Compound & System & Method & Remark & log10 rate constant (s⁻¹) at 100 °C for M–H → M′–H transfer over the lowest barrier, q = +1 & log10 rate constant (s⁻¹) at 250 °C for M–H → M′–H transfer over the lowest barrier, q = +1 & log10 rate constant (s⁻¹) at 400 °C for M–H → M′–H transfer over the lowest barrier, q = +1 \\
\hline
one hydrogen atom at an oxygen vacancy site in amorphous InGaZnO$_4$ with a low density of 4.75 g/cm³ & averaged over sites & HSE06 (relaxed in HSE06) + transition-state theory with r2SCAN prefactors & a learned potential made the glass; not checked against measurements & -7.0 & -1.0 & 2.3 \\